Computed values

Within r2SCAN+rVV10, Nd₂Br₅ in P2₁/m, #11 is found to have a CBM effective mass of 1.80 m0.